Simulation summary

HSE06 hybrid DFT gives the CuLa3 (100) surface (Pnma) (10.5 Å film) a calculated band gap of 0.0 eV.